DFT results

defect chalcopyrite cadmium indium telluride was studied in r2SCAN+rVV10, where its D$_{calc}$ equals 5.73 g cm⁻³, its energy above the convex hull of competing phases equals -18 meV atom⁻¹ and its cohesive energy (E$_{coh}$) equals 2.85 eV/atom. In the lab, CdIn2Te4 (I-4) shows a density of 5.8 g/cm³.
Within DFT (r2SCAN), YPaPt$_2$ (Pmmn) is found to have a volume per atom of 22.3 Å3/atom.